DFT results

At the r²SCAN level, Sn on In's site with added H near the interface of amorphous HfO2 on amorphous In2O3 (3.0 Å into the amorphous In2O3 from interface 1) (remark: one site in one model; a metastable level in HSE06; the glass itself may hold the carrier; includes a wider rearrangement of the stack; the same calculation in HSE06 missed its lab check) shows a Fermi level above the amorphous In2O3 VBM at which charge states +4 and +3 have equal formation energy of 1.07 eV.